When Ba3MnS5 (I4/mcm) is calculated with r2SCAN+rVV10, the shear modulus is 24.6 GPa, the Young's modulus is 62.4 GPa, the Poisson ratio is 0.27, the density is 4.34 g/cm³, the hydrostatic bulk modulus is 44.4 GPa and the universal anisotropy index is 0.20.
When Hg₂SO₄ (P2/c, #13) is calculated with r2SCAN+rVV10, the shear modulus is 16.2 GPa, the Young's modulus is 43.8 GPa, the Poisson ratio is 0.35, the density is 7.20 g/cm³, the hydrostatic bulk modulus is 44.6 GPa and the universal anisotropy index is 2.2.